Calculated properties

[rev-vdW-DF2] TaMo₄S₁₀ (Cm, monoclinic), two-dimensional crystal, thickness 1 layer: electronic DOS in a window of about ±0.2 eV centered on the Fermi energy = 0.236 states/eV per atom
[PBEsol] Ta₂WMoP₄ (P6̄m2, hexagonal), (112̄0) surface, 8.1-Å-thick slab: electronic DOS in a window of about ±0.2 eV centered on the Fermi energy = 0.832 states/eV per atom
[r²SCAN+D3(BJ)-ATM] TaMo₂S₆ (Cm, monoclinic), two-dimensional crystal, 2 layers thick: electronic DOS in a window of about ±0.2 eV centered on the Fermi energy = 0.285 states/eV per atom
[PBEsol] YNiAl₂ (Cmmm, orthorhombic), (100) surface, 6.2-Å-thick slab: electronic DOS in a window of about ±0.2 eV centered on the Fermi energy = 0.810 states/eV per atom